DFT results

RPBE gives a regular In-O bond near the interface of Al2O3 on cation-terminated In0.5Ga0.5As(001) (0.5 Å into the amorphous Al2O3 from interface 1, the upper cation-terminated (001) face of In0.5Ga0.5As against Al2O3, total charge 0, reaction: In-O + H2O → In-OH + H-O) (remark: one path at one site in one model; the products have a lower arrangement; not checked against measurements) an energy of the reaction-path end point relative to the neutral site and H2O at infinite separation of 0.96 eV.
r2SCAN+rVV10 predicts that the band of the free N-H stretch of hydrogen-bonded NH2 bonded to Hf and Si (the lower in wavenumber of 2 such; one mode per cell) at the reacting site after the step N-HfCl(NH2)2* + NH3 → N-Hf(NH2)3* + HCl (earlier: HfCl4 binds at N-H and loses Cl as HCl, then NH3 replaces the grafted group's Cl with NH2, releasing HCl (twice)) on β-Si3N4(0001) with surface densities of 6.0 nm⁻² for NH2 and 6.0 nm⁻² for NH (1.5 nm² per periodic cell) (remark: such values missed their lab check in r2SCAN+rVV10; the product may have lower forms; rough for a hydrogen-bonded group) has an anharmonic wavenumber estimated from a Morse potential of 3316 cm⁻¹.
PBEsol on HSE06 geometries predicts that Be on Ga's site next to Mn on Ga's site in wurtzite GaN in P63mc (charge -1, spin 2, about Cs symmetry, nucleus: Mn with 4 N at 1.92 to 2.04 Å, part of the defect and with the most spin) has a N↑ − N↓ in the atom's Voronoi cell of 3.554 electrons.
ωB97M-V//ωB97X-D3(BJ) gives gaseous W(CO)4(NMe3)⁻ (anion of: tetracarbonyl(trimethylamine)tungsten) a lowest-energy spin multiplicity of 2.
r2SCAN predicts that C_i at the 30° Shockley partial in C in Fd-3m (Burgers vector 1/6⟨112⟩, line along ⟨110⟩, glide plane (111), core structure: glide set, with its core atoms paired along the line, one defect per 10.1 Å of line) (remark: this method missed its lab check in Si) has a segregation energy to the dislocation with E_F at VBM + 0.07 eV, sign chosen so that positive means attraction of 4.40 eV and a segregation energy to the dislocation with E_F at VBM + 4.16 eV, sign chosen so that positive means attraction of 5.64 eV.
r2SCAN on HSE06 geometries gives Mg on Si's site next to Sc on Si's site in 4H-SiC in P63mc (4H polytype, charge -1, spin 1, on the hexagonal site of Si and the quasi-cubic site of Si, about C1 symmetry, nucleus: Mg with 4 C at 2.06 to 2.14 Å, part of the defect, 2.09 Å from the atom with the most spin) (remark: the ground state is unsure; the isotropic part lacks core polarization) a ²⁵Mg isotropic hyperfine coupling constant of 4.10 MHz and an axial component b of the ²⁵Mg hyperfine tensor (A_∥ = A_iso + 2b) of -1.49 MHz.
ωB97X-D3(BJ) predicts that the gas-phase ligand exchange Ru(Me-amd)2(CO)2 + SiH2I2 → Ru(Me-amd)I(CO)2 + SiH2IN(C(CH3)(NCH3))(CH3) (Me-amd: N,N'-dimethylacetamidinate) has a r(Ru–N) of the reacting bond in the first reactant of 2.09 Å, a Mayer bond order of the first reactant's reacting ruthenium–nitrogen bond of 1.02, a Ru partial charge in the first reactant (Hirshfeld scheme) of 0.42 e, a d(Si–I) of the reacting bond in the second reactant of 2.41 Å, a Mayer bond order (MBO) of the reactive Si–I bond in the second reactant of 1.18 and a charge on the silicon centre in the second reactant by Hirshfeld partitioning of 0.24 e.
LAK on r2SCAN geometries gives an In atom (bonded to 5 O at 2.09 to 2.29 Å) in amorphous 3:1:1 indium-gallium-zinc oxide (pristine, quenched model 6) (remark: such values missed their lab check, which had only other elements; a learned potential made the glass) a C_Q(¹¹⁵In) of 273 MHz.